A substitutional Al impurity at the Mg site (Al_Mg) in CuMg₂GaSe₄ (I4̄2m) was studied in r2SCAN with HSE06 band edges (remark: further charges may be stable), where its number of unpaired spins in charge state +1 equals 0.00 and its number of unpaired spins in charge state 0 equals 1.

Within r2SCAN with HSE06 band edges, Cl on O's site in ScInO3 (R-3) (remark: further charges may be stable) is found to have a number of unpaired spins in charge state +1 of 0.00 and a number of unpaired spins in charge state 0 of 1.

Interstitial O in Ba4Sn3O10 (I4/mmm) was studied in r2SCAN with HSE06 band edges (remark: further charges may be stable), where its number of unpaired spins in charge state +1 equals 1, its number of unpaired spins in charge state 0 equals 0.00 and its number of unpaired spins in charge state -2 equals 0.00.

Within r2SCAN with HSE06 band edges, the N vacancy (V_N) in Sr₂CrN₃ (P1̄) (site 2i at 0.4 0.84 0.91) is found to have a number of unpaired spins in charge state +1 of 0.00 and a number of unpaired spins in charge state 0 of 1.

Within r2SCAN with HSE06 band edges, a substitutional Sn impurity at the Ga site (Sn_Ga) in wurtzite gallium phosphide is found to have a number of unpaired spins in charge state +1 of 0.00, a number of unpaired spins in charge state 0 of 1 and a number of unpaired spins in charge state -1 of 0.00.

The F vacancy (V_F) in aluminium fluoride (Cmcm) (site 8g at 0.22 0.73 0.25) was studied in r2SCAN with HSE06 band edges, where its number of unpaired spins in charge state +1 equals 0.00, its number of unpaired spins in charge state 0 equals 1 and its number of unpaired spins in charge state -1 equals 0.00.

A Sr-on-Ti antisite defect (Sr_Ti) in STO (P4mm) was studied in r2SCAN with HSE06 band edges (remark: further charges may be stable; By its imaginary polar vibration the perfect crystal would distort at 0 K, and these numbers are for the undistorted form), where its number of unpaired spins in charge state -1 equals 1 and its number of unpaired spins in charge state -2 equals 0.00.

Within r2SCAN with HSE06 band edges, O vacancy in ZnMo2O7 (P21) (site 2a at 0.25 0.79 0.41) (remark: From another starting structure this defect rearranged the whole cell, so a lower form exists, its energies are upper limits, and its levels may be wrong) is found to have a number of unpaired spins in charge state +2 of 0.00, a number of unpaired spins in charge state +1 of 1 and a number of unpaired spins in charge state 0 of 0.00.

Within r2SCAN with HSE06 band edges, a substitutional S impurity at the O site (S_O) in samarium iodate (P2₁/c) (site 4e at 0.36 0.66 0.05) (remark: further charges may be stable) is found to have a number of unpaired spins in charge state +4 of 0.00, a number of unpaired spins in charge state +3 of 1, a number of unpaired spins in charge state +2 of 0.00, a number of unpaired spins in charge state +1 of 1 and a number of unpaired spins in charge state 0 of 0.00.

A substitutional N impurity at the O site (N_O) in yavapaiite-type BaGe(PO₄)₂ (C2/m) (site 8j at 0.02 0.25 0.32) was studied in r2SCAN with HSE06 band edges (remark: further charges may be stable), where its number of unpaired spins in charge state 0 equals 1 and its number of unpaired spins in charge state -1 equals 0.00.

Within r2SCAN+rVV10 with HSE06 band edges, a substitutional Ni impurity at the Mg site (Ni_Mg) in Mg₂Cd₂TeSe₃ (C2) is found to have a number of unpaired spins in charge state +1 of 3, a number of unpaired spins in charge state 0 of 2 and a number of unpaired spins in charge state -1 of 1.

Within r2SCAN with HSE06 band edges, a H interstitial (Hᵢ) in TiSnO₄ (Cm) (remark: further charges may be stable) is found to have a number of unpaired spins in charge state +1 of 0.00 and a number of unpaired spins in charge state 0 of 1.

Fe on Mg's site in Mg4Sb2O9 (P-3c1) (site 4d at 1/3 2/3 0.31) was studied in r2SCAN with HSE06 band edges, where its number of unpaired spins in charge state +3 equals 3, its number of unpaired spins in charge state +1 equals 5 and its number of unpaired spins in charge state 0 equals 4.

The Al vacancy (V_Al) in ZnAlON (Pmc2₁) was studied in r2SCAN with HSE06 band edges (remark: further charges may be stable), where its number of unpaired spins in charge state +3 equals 0.00, its number of unpaired spins in charge state -1 equals 2, its number of unpaired spins in charge state -2 equals 1 and its number of unpaired spins in charge state -3 equals 0.00.

A substitutional B impurity at the Si site (B_Si) in K₆Si₂O₇ (P2₁/c) was studied in r2SCAN with HSE06 band edges, where its number of unpaired spins in charge state 0 equals 1 and its number of unpaired spins in charge state -1 equals 0.00.

Within r2SCAN with HSE06 band edges, the Si vacancy (V_Si) in Mg₃Si₆P₈ (P4₃32) (remark: further charges may be stable) is found to have a number of unpaired spins in charge state +2 of 0.00, a number of unpaired spins in charge state +1 of 1, a number of unpaired spins in charge state 0 of 0.00 and a number of unpaired spins in charge state -2 of 0.00.

A Hf self-interstitial (Hfᵢ) in Ca₂Hf₇O₁₆ (R3̄) was studied in r2SCAN with HSE06 band edges, where its number of unpaired spins in charge state +4 equals 0.00, its number of unpaired spins in charge state +3 equals 1, its number of unpaired spins in charge state +2 equals 0.00 and its number of unpaired spins in charge state +1 equals 1.

A substitutional Cr impurity at the Cu site (Cr_Cu) in copper(I) nitride (Pm3̄m) was studied in r2SCAN with HSE06 band edges, where its number of unpaired spins in charge state 0 equals 5.

Within r2SCAN with HSE06 band edges, O vacancy in CaPt3O6 (Cmmm) (site 8p at 0.21 0.37 0) (remark: further charges may be stable) is found to have a number of unpaired spins in charge state 0 of 0.00 and a number of unpaired spins in charge state -1 of 1.

A substitutional Ce impurity at the Zn site (Ce_Zn) in zinc gallate (Imma) was studied in r2SCAN with HSE06 band edges (remark: further charges may be stable), where its number of unpaired spins in charge state +2 equals 0.00 and its number of unpaired spins in charge state +1 equals 1.

Within r2SCAN+rVV10 with HSE06 band edges, O vacancy in Sr3SiO (Pnma) (remark: further charges may be stable) is found to have a number of unpaired spins in charge state +1 of 1 and a number of unpaired spins in charge state 0 of 0.00.

The Te vacancy (V_Te) in Y₂TeSe₂ (Immm) was studied in r2SCAN+rVV10 with HSE06 band edges (remark: further charges may be stable), where its number of unpaired spins in charge state +2 equals 0.00, its number of unpaired spins in charge state +1 equals 1 and its number of unpaired spins in charge state 0 equals 0.00.

An O self-interstitial (Oᵢ) in inverse spinel zinc orthostannate (Imma) was studied in r2SCAN with HSE06 band edges, where its number of unpaired spins in charge state +1 equals 1 and its number of unpaired spins in charge state 0 equals 0.00.

Within r2SCAN+rVV10 with HSE06 band edges, a substitutional Cl impurity at the O site (Cl_O) in α-vanadium(V) oxide (site 4e at 0.25 0.1 0.49) (remark: further charges may be stable) is found to have a number of unpaired spins in charge state +1 of 0.00 and a number of unpaired spins in charge state 0 of 1.